Relaxed structures from a DFT study of interstitial O at the threading edge (a-type) dislocation in AlN (P63mc)

They can include metastable forms and reference structures, such as a clean host or a free molecule. Learned potentials proposed many of the starting structures, and made any amorphous part.

The defect in the perfect supercell (Al336N336O, charge +3, net moment 3 μB), relaxed in r2SCAN:
673
Lattice="17.088 -18.8346 0 20.1949 18.8346 0 0 0 9.9566" pbc="T T T"
Al 17.1 -17.094 0.038
Al 18.678 -14.341 0.018
Al 1.562 -0.929 0.001
Al 32.612 -0.935 0.008
Al 35.726 -0.935 0.007
Al 31.05 1.784 0.006
Al 32.574 4.494 0.031
Al 34.163 1.735 0.066
N 17.082 -17.073 1.918
N 21.745 -14.356 1.889
N 15.528 -14.349 1.92
N 18.651 -14.349 1.902
N 10.871 -11.663 1.886
N 20.192 -11.661 1.883
N 23.298 -11.664 1.883
N 13.959 -11.645 1.859
N 17.103 -11.644 1.857
N 9.317 -8.973 1.88
N 12.418 -8.963 1.877
N 15.531 -8.964 1.873
N 18.645 -8.961 1.875
N 21.747 -8.971 1.879
N 24.852 -8.974 1.881
N 7.763 -6.283 1.881
N 10.867 -6.277 1.878
N 13.977 -6.275 1.876
N 17.087 -6.275 1.876
N 20.197 -6.276 1.877
N 23.301 -6.281 1.88
N 26.406 -6.284 1.882
N 29.512 -6.288 1.884
N 6.21 -3.594 1.884
N 9.315 -3.59 1.881
N 12.423 -3.588 1.879
N 15.532 -3.587 1.878
N 18.641 -3.587 1.878
N 21.749 -3.588 1.879
N 24.855 -3.592 1.882
N 27.961 -3.595 1.885
N 31.066 -3.599 1.889
N 1.551 -0.914 1.897
N 4.656 -0.905 1.889
N 7.762 -0.901 1.884
N 10.869 -0.899 1.881
N 13.977 -0.899 1.88
N 17.086 -0.899 1.88
N 20.195 -0.899 1.88
N 23.302 -0.9 1.881
N 26.409 -0.903 1.885
N 29.515 -0.905 1.892
N 32.618 -0.909 1.903
N 35.726 -0.908 1.904
N 3.101 1.787 1.896
N 6.209 1.788 1.887
N 9.316 1.79 1.883
N 12.423 1.79 1.882
N 15.531 1.79 1.882
N 18.64 1.79 1.882
N 21.748 1.789 1.881
N 24.856 1.788 1.883
N 27.963 1.787 1.889
N 31.072 1.785 1.904
N 34.172 1.763 1.943
N 7.763 4.48 1.884
N 10.87 4.479 1.883
N 13.977 4.479 1.883
N 17.085 4.479 1.883
N 20.193 4.478 1.882
N 23.301 4.478 1.882
N 26.407 4.478 1.885
N 29.513 4.477 1.894
N 32.607 4.484 1.913
N 9.316 7.17 1.883
N 12.423 7.168 1.883
N 15.531 7.167 1.883
N 18.639 7.167 1.883
N 21.747 7.167 1.882
N 24.854 7.168 1.882
N 27.961 7.169 1.884
N 10.87 9.858 1.883
N 13.977 9.857 1.884
N 17.085 9.856 1.884
N 20.192 9.856 1.883
N 23.3 9.857 1.882
N 26.406 9.858 1.882
N 15.531 12.545 1.886
N 18.638 12.544 1.886
N 21.745 12.545 1.885
N 24.853 12.547 1.883
N 17.085 15.234 1.893
N 20.191 15.234 1.891
N 23.299 15.234 1.887
Al 15.532 -12.49 2.402
Al 13.95 -15.261 2.457
Al 17.119 -15.27 2.451
Al 20.209 -15.255 2.49
Al 21.751 -12.558 2.474
Al 12.416 -12.543 2.483
Al 18.648 -12.548 2.478
Al 10.866 -9.86 2.47
Al 20.198 -9.861 2.469
Al 23.301 -9.868 2.47
Al 26.405 -9.871 2.471
Al 13.972 -9.84 2.462
Al 17.093 -9.84 2.46
Al 9.316 -7.175 2.469
Al 12.42 -7.163 2.466
Al 15.532 -7.161 2.464
Al 18.644 -7.163 2.465
Al 21.748 -7.175 2.468
Al 24.853 -7.18 2.47
Al 27.957 -7.184 2.472
Al 4.662 -4.497 2.474
Al 7.765 -4.49 2.471
Al 10.869 -4.482 2.468
Al 13.977 -4.479 2.467
Al 17.087 -4.479 2.466
Al 20.196 -4.482 2.467
Al 23.301 -4.488 2.469
Al 26.404 -4.493 2.472
Al 29.508 -4.499 2.475
Al 3.115 -1.814 2.48
Al 6.215 -1.803 2.474
Al 9.317 -1.797 2.471
Al 12.423 -1.794 2.469
Al 15.532 -1.794 2.468
Al 18.641 -1.794 2.468
Al 21.748 -1.796 2.469
Al 24.852 -1.8 2.472
Al 27.953 -1.806 2.477
Al 31.054 -1.816 2.483
Al 34.171 -1.821 2.487
Al 1.571 0.869 2.493
Al 4.666 0.885 2.479
Al 7.767 0.891 2.474
Al 10.87 0.893 2.471
Al 13.978 0.894 2.469
Al 17.086 0.894 2.469
Al 20.195 0.893 2.469
Al 23.3 0.892 2.471
Al 26.402 0.888 2.475
Al 29.501 0.883 2.483
Al 32.597 0.867 2.503
Al 35.736 0.863 2.514
Al 6.217 3.581 2.476
Al 9.318 3.583 2.472
Al 12.424 3.583 2.471
Al 15.532 3.583 2.47
Al 18.64 3.583 2.47
Al 21.747 3.582 2.47
Al 24.85 3.581 2.473
Al 27.95 3.581 2.478
Al 31.047 3.581 2.496
Al 7.765 6.274 2.473
Al 10.87 6.273 2.471
Al 13.977 6.272 2.471
Al 17.086 6.272 2.471
Al 20.194 6.272 2.471
Al 23.3 6.272 2.471
Al 26.403 6.273 2.473
Al 29.506 6.278 2.477
Al 12.423 8.961 2.472
Al 15.531 8.96 2.472
Al 18.639 8.96 2.472
Al 21.747 8.96 2.472
Al 24.853 8.962 2.471
Al 27.957 8.966 2.471
Al 13.976 11.647 2.474
Al 17.085 11.646 2.475
Al 20.194 11.646 2.474
Al 23.301 11.649 2.473
Al 26.407 11.652 2.471
Al 15.528 14.331 2.479
Al 18.64 14.33 2.48
Al 21.75 14.333 2.477
Al 20.2 17.015 2.486
N 15.531 -12.461 4.273
N 13.98 -15.259 4.384
N 17.088 -15.262 4.361
N 20.187 -15.255 4.391
N 12.434 -12.562 4.387
N 18.629 -12.56 4.382
N 21.741 -12.561 4.374
N 10.872 -9.87 4.371
N 20.192 -9.868 4.369
N 23.298 -9.871 4.37
N 26.404 -9.872 4.371
N 13.972 -9.841 4.36
N 17.091 -9.839 4.359
N 9.318 -7.179 4.369
N 12.421 -7.165 4.364
N 15.532 -7.162 4.363
N 18.643 -7.163 4.363
N 21.746 -7.177 4.368
N 24.852 -7.181 4.37
N 27.957 -7.183 4.372
N 4.66 -4.495 4.373
N 7.765 -4.49 4.371
N 10.869 -4.482 4.368
N 13.977 -4.479 4.366
N 17.086 -4.478 4.366
N 20.195 -4.481 4.367
N 23.3 -4.488 4.369
N 26.406 -4.491 4.372
N 29.51 -4.495 4.375
N 3.108 -1.808 4.378
N 6.212 -1.801 4.374
N 9.317 -1.796 4.371
N 12.424 -1.793 4.369
N 15.532 -1.792 4.368
N 18.64 -1.792 4.368
N 21.748 -1.795 4.369
N 24.854 -1.799 4.372
N 27.96 -1.801 4.376
N 31.064 -1.806 4.382
N 34.172 -1.808 4.386
N 1.554 0.881 4.389
N 4.657 0.888 4.379
N 7.763 0.892 4.373
N 10.87 0.894 4.371
N 13.977 0.895 4.371
N 17.086 0.896 4.37
N 20.194 0.895 4.37
N 23.301 0.893 4.371
N 26.408 0.89 4.375
N 29.515 0.888 4.385
N 32.62 0.885 4.415
N 35.723 0.886 4.429
N 6.209 3.581 4.375
N 9.316 3.583 4.373
N 12.423 3.583 4.372
N 15.531 3.584 4.372
N 18.639 3.583 4.371
N 21.747 3.583 4.371
N 24.854 3.581 4.372
N 27.961 3.58 4.378
N 31.071 3.579 4.396
N 7.761 6.272 4.372
N 10.869 6.272 4.372
N 13.977 6.272 4.372
N 17.085 6.272 4.372
N 20.193 6.272 4.372
N 23.301 6.272 4.371
N 26.409 6.271 4.373
N 29.517 6.272 4.376
N 12.423 8.962 4.372
N 15.531 8.961 4.373
N 18.639 8.961 4.372
N 21.747 8.961 4.372
N 24.854 8.961 4.371
N 27.961 8.962 4.371
N 17.085 11.649 4.374
N 20.193 11.649 4.374
N 13.976 11.65 4.373
N 23.301 11.65 4.372
N 26.408 11.651 4.37
N 15.53 14.338 4.378
N 18.638 14.338 4.379
N 21.747 14.339 4.376
N 20.191 17.029 4.386
Al 15.546 -14.27 4.623
Al 13.971 -11.618 4.937
Al 17.097 -11.617 4.936
Al 15.532 -8.945 4.947
Al 34.168 1.778 4.892
Al 17.105 -17.058 4.97
Al 18.641 -14.352 4.967
Al 21.754 -14.352 4.964
Al 10.864 -11.655 4.964
Al 20.199 -11.656 4.962
Al 23.302 -11.661 4.961
Al 9.313 -8.968 4.959
Al 21.751 -8.968 4.958
Al 24.853 -8.973 4.959
Al 12.413 -8.948 4.952
Al 18.652 -8.947 4.951
Al 7.763 -6.283 4.959
Al 10.865 -6.271 4.957
Al 13.975 -6.267 4.954
Al 17.089 -6.267 4.953
Al 20.199 -6.271 4.955
Al 23.301 -6.281 4.958
Al 26.405 -6.286 4.96
Al 29.51 -6.292 4.962
Al 6.213 -3.597 4.962
Al 9.316 -3.589 4.959
Al 12.422 -3.585 4.957
Al 15.532 -3.584 4.956
Al 18.642 -3.585 4.956
Al 21.749 -3.588 4.957
Al 24.853 -3.593 4.96
Al 27.956 -3.599 4.963
Al 31.061 -3.61 4.966
Al 1.561 -0.925 4.969
Al 4.664 -0.91 4.966
Al 7.766 -0.902 4.962
Al 10.87 -0.899 4.959
Al 13.978 -0.898 4.957
Al 17.086 -0.898 4.957
Al 20.195 -0.899 4.957
Al 23.3 -0.901 4.96
Al 26.403 -0.905 4.963
Al 29.506 -0.912 4.969
Al 32.613 -0.935 4.97
Al 35.727 -0.937 4.978
Al 3.116 1.781 4.972
Al 6.216 1.787 4.965
Al 9.318 1.789 4.961
Al 12.424 1.79 4.959
Al 15.532 1.79 4.958
Al 18.64 1.79 4.958
Al 21.747 1.79 4.959
Al 24.851 1.789 4.962
Al 27.951 1.787 4.966
Al 31.049 1.786 4.974
Al 7.766 4.48 4.962
Al 10.87 4.479 4.96
Al 13.977 4.479 4.96
Al 17.086 4.479 4.959
Al 20.194 4.479 4.959
Al 23.299 4.479 4.96
Al 26.401 4.48 4.963
Al 29.5 4.485 4.966
Al 32.614 4.486 4.967
Al 9.317 7.17 4.96
Al 12.423 7.168 4.96
Al 15.531 7.168 4.96
Al 18.64 7.168 4.96
Al 21.747 7.168 4.96
Al 24.852 7.17 4.961
Al 27.955 7.173 4.962
Al 10.87 9.858 4.96
Al 13.977 9.855 4.962
Al 17.085 9.854 4.962
Al 20.194 9.854 4.962
Al 23.3 9.856 4.961
Al 26.405 9.86 4.96
Al 15.53 12.539 4.964
Al 18.639 12.538 4.965
Al 21.748 12.541 4.963
Al 24.855 12.545 4.961
Al 17.084 15.218 4.969
Al 20.195 15.222 4.968
Al 23.305 15.228 4.965
N 15.542 -13.878 6.506
N 13.944 -11.595 6.85
N 17.12 -11.588 6.847
N 17.121 -17.139 6.878
N 18.624 -14.374 6.881
N 21.75 -14.352 6.864
N 10.875 -11.672 6.864
N 20.19 -11.666 6.862
N 23.298 -11.663 6.861
N 9.315 -8.975 6.859
N 15.531 -8.952 6.852
N 21.749 -8.971 6.857
N 24.853 -8.974 6.859
N 12.403 -8.945 6.851
N 18.66 -8.942 6.85
N 7.763 -6.284 6.859
N 10.863 -6.271 6.856
N 13.974 -6.271 6.854
N 17.089 -6.271 6.854
N 20.201 -6.269 6.855
N 23.302 -6.281 6.858
N 26.407 -6.284 6.86
N 29.512 -6.29 6.862
N 6.21 -3.596 6.862
N 9.314 -3.588 6.859
N 12.422 -3.586 6.857
N 15.532 -3.585 6.856
N 18.642 -3.585 6.856
N 21.751 -3.586 6.857
N 24.855 -3.592 6.86
N 27.961 -3.595 6.863
N 31.065 -3.608 6.866
N 1.559 -0.944 6.869
N 4.657 -0.908 6.867
N 7.762 -0.901 6.862
N 10.869 -0.899 6.86
N 13.977 -0.898 6.859
N 17.086 -0.898 6.858
N 20.195 -0.899 6.859
N 23.303 -0.9 6.86
N 26.409 -0.902 6.863
N 29.518 -0.906 6.87
N 32.62 -0.935 6.871
N 35.714 -0.923 6.879
O 34.115 1.7 6.886
N 3.106 1.781 6.875
N 6.211 1.789 6.865
N 9.316 1.79 6.862
N 12.423 1.79 6.861
N 15.532 1.79 6.86
N 18.64 1.79 6.86
N 21.748 1.789 6.86
N 24.856 1.789 6.862
N 27.963 1.789 6.867
N 31.079 1.784 6.881
N 32.629 4.444 6.882
N 7.764 4.48 6.862
N 10.87 4.48 6.861
N 13.977 4.479 6.861
N 17.085 4.478 6.861
N 20.193 4.478 6.86
N 23.3 4.478 6.86
N 26.405 4.479 6.862
N 29.506 4.48 6.866
N 9.316 7.169 6.861
N 12.423 7.168 6.861
N 15.531 7.167 6.862
N 18.639 7.166 6.861
N 21.747 7.167 6.861
N 24.854 7.168 6.86
N 27.96 7.169 6.862
N 10.87 9.858 6.861
N 13.977 9.855 6.862
N 17.085 9.854 6.862
N 20.192 9.854 6.862
N 23.299 9.856 6.861
N 26.406 9.857 6.86
N 15.531 12.541 6.864
N 18.638 12.54 6.864
N 21.745 12.542 6.863
N 24.853 12.544 6.861
N 17.084 15.225 6.87
N 20.189 15.226 6.868
N 23.302 15.225 6.864
N 15.505 -14.964 7.172
Al 10.864 -9.862 7.448
Al 20.2 -9.861 7.446
Al 23.303 -9.868 7.449
Al 26.406 -9.872 7.449
Al 13.952 -9.794 7.443
Al 17.114 -9.792 7.442
Al 9.315 -7.176 7.447
Al 12.414 -7.152 7.446
Al 18.65 -7.151 7.445
Al 21.75 -7.174 7.446
Al 24.853 -7.18 7.448
Al 15.532 -7.15 7.443
Al 7.765 -4.49 7.449
Al 10.867 -4.479 7.447
Al 13.977 -4.476 7.445
Al 17.087 -4.476 7.445
Al 20.198 -4.478 7.446
Al 23.301 -4.487 7.447
Al 9.317 -1.796 7.449
Al 12.423 -1.793 7.447
Al 15.532 -1.792 7.446
Al 18.641 -1.793 7.446
Al 21.749 -1.795 7.447
Al 24.852 -1.8 7.45
Al 10.871 0.894 7.449
Al 13.978 0.894 7.448
Al 17.086 0.894 7.447
Al 20.195 0.894 7.447
Al 23.3 0.892 7.449
Al 12.424 3.583 7.449
Al 15.532 3.583 7.448
Al 18.64 3.583 7.448
Al 21.747 3.582 7.449
Al 10.87 6.273 7.45
Al 13.977 6.272 7.449
Al 17.086 6.272 7.449
Al 20.193 6.271 7.449
Al 23.299 6.272 7.449
Al 12.423 8.961 7.45
Al 21.747 8.96 7.45
Al 24.852 8.962 7.45
Al 27.956 8.966 7.45
Al 26.407 11.651 7.449
Al 20.23 -15.257 7.458
Al 18.644 -12.55 7.452
Al 21.753 -12.556 7.453
Al 12.421 -12.548 7.457
Al 15.536 -12.258 7.492
Al 27.957 -7.185 7.45
Al 4.664 -4.502 7.452
Al 26.404 -4.493 7.45
Al 29.506 -4.504 7.454
Al 3.123 -1.83 7.459
Al 6.217 -1.805 7.453
Al 27.952 -1.807 7.455
Al 31.046 -1.835 7.462
Al 34.168 -1.841 7.473
Al 1.607 0.816 7.468
Al 32.522 0.789 7.49
Al 35.789 0.813 7.491
Al 4.674 0.881 7.459
Al 7.768 0.891 7.452
Al 26.4 0.889 7.453
Al 29.491 0.88 7.464
Al 6.221 3.582 7.454
Al 9.319 3.583 7.451
Al 24.849 3.582 7.451
Al 27.944 3.582 7.457
Al 31.018 3.582 7.469
Al 7.766 6.274 7.451
Al 26.402 6.274 7.451
Al 29.503 6.279 7.456
Al 15.531 8.959 7.45
Al 18.639 8.959 7.45
Al 13.975 11.645 7.452
Al 17.084 11.643 7.453
Al 20.194 11.644 7.453
Al 23.301 11.647 7.451
Al 15.527 14.324 7.457
Al 18.639 14.323 7.458
Al 21.751 14.328 7.455
Al 20.203 17 7.464
Al 17.298 -15.444 7.592
Al 33.95 3.418 7.618
N 15.529 -12.57 9.336
N 18.64 -12.566 9.348
N 10.874 -9.871 9.347
N 13.977 -9.86 9.338
N 17.085 -9.858 9.338
N 20.191 -9.869 9.346
N 23.297 -9.871 9.349
N 26.404 -9.872 9.35
N 9.319 -7.18 9.347
N 12.423 -7.171 9.345
N 15.532 -7.169 9.342
N 18.64 -7.17 9.344
N 21.746 -7.177 9.346
N 24.852 -7.181 9.348
N 7.765 -4.491 9.349
N 10.87 -4.484 9.347
N 13.978 -4.481 9.345
N 17.086 -4.481 9.344
N 20.194 -4.483 9.346
N 23.3 -4.488 9.348
N 9.317 -1.797 9.349
N 12.424 -1.794 9.348
N 15.532 -1.793 9.347
N 18.64 -1.793 9.347
N 21.748 -1.795 9.348
N 24.854 -1.799 9.35
N 10.87 0.894 9.35
N 13.977 0.895 9.349
N 17.086 0.895 9.349
N 20.194 0.894 9.348
N 23.301 0.893 9.349
N 18.639 3.583 9.35
N 21.747 3.582 9.349
N 20.193 6.272 9.35
N 23.301 6.271 9.35
N 24.854 8.961 9.35
N 27.962 8.962 9.349
N 26.408 11.651 9.349
N 13.937 -15.3 9.443
N 17.114 -15.284 9.435
N 20.195 -15.258 9.356
N 12.423 -12.573 9.35
N 21.744 -12.563 9.353
N 27.957 -7.183 9.35
N 4.66 -4.496 9.352
N 26.406 -4.491 9.35
N 29.511 -4.494 9.353
N 3.108 -1.81 9.358
N 6.212 -1.802 9.352
N 27.96 -1.801 9.354
N 31.065 -1.806 9.36
N 34.17 -1.809 9.368
N 1.553 0.874 9.366
N 4.658 0.887 9.358
N 7.763 0.891 9.352
N 26.409 0.89 9.353
N 29.517 0.888 9.361
N 32.625 0.882 9.359
N 35.712 0.889 9.361
N 6.211 3.58 9.353
N 9.317 3.582 9.351
N 12.423 3.583 9.35
N 15.531 3.584 9.35
N 24.854 3.581 9.351
N 27.959 3.579 9.355
N 31.06 3.577 9.364
N 7.762 6.272 9.351
N 10.869 6.272 9.35
N 13.977 6.272 9.351
N 17.085 6.272 9.351
N 26.408 6.271 9.351
N 29.514 6.27 9.355
N 12.423 8.962 9.351
N 15.531 8.961 9.351
N 18.639 8.961 9.351
N 21.747 8.961 9.35
N 17.084 11.649 9.353
N 20.193 11.649 9.352
N 13.976 11.65 9.352
N 23.3 11.65 9.351
N 15.53 14.338 9.357
N 18.638 14.338 9.357
N 21.746 14.339 9.355
N 20.19 17.03 9.363
Al 21.759 -14.354 9.947
Al 10.86 -11.655 9.942
Al 20.203 -11.655 9.94
Al 23.303 -11.662 9.94
Al 13.953 -11.642 9.934
Al 17.112 -11.642 9.932
Al 9.314 -8.969 9.937
Al 12.416 -8.956 9.937
Al 15.532 -8.953 9.932
Al 18.648 -8.956 9.935
Al 21.75 -8.968 9.936
Al 24.853 -8.973 9.938
Al 7.764 -6.283 9.938
Al 10.867 -6.274 9.936
Al 13.976 -6.27 9.934
Al 17.088 -6.27 9.933
Al 20.197 -6.274 9.935
Al 23.301 -6.281 9.936
Al 26.405 -6.286 9.939
Al 29.51 -6.291 9.941
Al 6.214 -3.597 9.941
Al 9.317 -3.59 9.938
Al 12.423 -3.586 9.936
Al 15.532 -3.585 9.934
Al 18.641 -3.586 9.935
Al 21.748 -3.589 9.936
Al 24.852 -3.594 9.938
Al 27.956 -3.599 9.942
Al 31.061 -3.61 9.948
Al 4.664 -0.911 9.946
Al 7.766 -0.903 9.941
Al 10.87 -0.9 9.938
Al 13.978 -0.899 9.936
Al 17.086 -0.899 9.935
Al 20.194 -0.899 9.936
Al 23.3 -0.901 9.938
Al 26.403 -0.905 9.942
Al 6.216 1.787 9.944
Al 9.318 1.789 9.94
Al 12.424 1.79 9.938
Al 15.532 1.79 9.937
Al 18.64 1.79 9.936
Al 21.747 1.789 9.937
Al 24.851 1.788 9.94
Al 27.951 1.786 9.947
Al 7.768 4.48 9.941
Al 10.871 4.479 9.939
Al 13.977 4.479 9.938
Al 17.086 4.479 9.937
Al 20.194 4.479 9.937
Al 23.299 4.479 9.939
Al 26.399 4.48 9.942
Al 9.317 7.17 9.939
Al 12.423 7.168 9.939
Al 15.531 7.168 9.939
Al 18.64 7.168 9.938
Al 21.747 7.168 9.938
Al 24.852 7.17 9.939
Al 27.953 7.173 9.942
Al 10.87 9.858 9.939
Al 13.977 9.855 9.94
Al 17.085 9.854 9.941
Al 20.194 9.854 9.94
Al 23.3 9.857 9.939
Al 26.405 9.86 9.939
Al 15.53 12.539 9.944
Al 18.639 12.538 9.944
Al 21.748 12.541 9.942
Al 24.855 12.545 9.94
Al 20.194 15.222 9.949
Al 23.305 15.227 9.945
Al 15.536 -14.367 9.953
Al 29.505 -0.912 9.95
Al 3.117 1.781 9.954
Al 29.494 4.483 9.952
Al 17.083 15.217 9.952
